Crystal; Case; Theory; Remark; C_Q (e²qQ/h) of ¹⁷O [MHz]
Ga2O3 with an amorphous structure; "O atom (bonded to 3 Ga; 2.90 Å from the defect) at an O vacancy (charge 0; the missing O was bonded to 3 Ga; nearest metals Ga at 1.6 Å, Ga at 1.6 Å, Ga at 1.9 Å, Ga at 3.4 Å and Ga at 3.5 Å)"; HSE06 on r²SCAN geometries; "such values missed their lab check; a learned potential made the glass"; 6.37
low-density non-crystalline InGaZnO4 (mass density 5.24 g/cm³); "O atom (bonded to 2 Ga and 2 Zn; to 1 Ga and 3 Zn without the defect; 2.21 Å from the defect) at an O vacancy (charge +2; the missing O was bonded to 1 In, 1 Ga and 1 Zn; nearest metals In at 1.8 Å, Zn at 2.1 Å, Ga at 2.5 Å, Zn at 2.8 Å and Zn at 3.1 Å)"; HSE06 on r²SCAN geometries; "such values missed their lab check; a learned potential made the glass; includes a lasting rearrangement of the glass"; 3.33
amorphous 1:3:2 indium-gallium-zinc oxide; O atom (bonded to 1 In and 2 Ga at 1.82 to 2.09 Å), undefected host, quenched structure no. 5; LAK on r²SCAN geometries; "such values missed their lab check; a learned potential made the glass"; 5.66
amorphous gallium zinc oxide with an atomic Ga:Zn ratio of 1:2; O atom (bonded to 2 Ga and 1 Zn at 1.82 to 1.98 Å) (the lower in coupling of 2 such), undefected host, quenched structure no. 1; HSE06 on r²SCAN geometries; "such values missed their lab check; a learned potential made the glass"; 4.78